DFT results

| formula | case | theory | remark | result |
|---|---|---|---|---|
| otherwise hydrogen-terminated Si(001) 2x1 surface | reaction SnH4(g) → SnH3* + H* (dissociative adsorption) at the two atoms of one dimer (bare Si and bare Si), 2.36 nm² cell | transition-state theory on HSE06-D3(BJ)//r2SCAN+rVV10 with a ωB97M-V cluster correction | r2SCAN+rVV10 missed its lab check on barriers; a lower path may exist | log10(rate/s⁻¹) per free site from the gas at 1 Torr, 1000 °C 4.4 |
| α-cristobalite SiO2(101) with a surface fluorine density of 4.9 nm⁻² | etch step (*O)2SiF2 + HF(g) → (*O)SiF3 + *OH (HF breaking the Si-O back bond; once the site has reacted with 1 HF), 1.63 nm² cell | transition-state theory on r2SCAN+rVV10 | this method missed its lab check on barriers | log10(r/s⁻¹) for barrier crossing per vacant site from the gas at 1 Torr and 25 °C -10.9; log10(r/s⁻¹) for barrier crossing per vacant site from the gas at 1 Torr and 250 °C -5.3; log10(r/s⁻¹) for barrier crossing per vacant site from the gas at 1 Torr and 600 °C -2.2; log10 of the forward rate constant (s⁻¹) at 25 °C, starting from the adsorbed reactant -5.6; log10 of the forward rate constant (s⁻¹) at 250 °C, starting from the adsorbed reactant 1.6 |